Calculated properties

With r2SCAN+U, we obtain for EuMnO₃ (europium manganite) in #62 a log moment slope with log volume of 0.18 and a hydrostatic bulk modulus of 175 GPa. When EuMnO3 (Pnma) is measured, the bulk modulus is 185 GPa (orthorhombic, 298 K, Birch-Murnaghan fit, K0' free, high-pressure synchrotron XRD).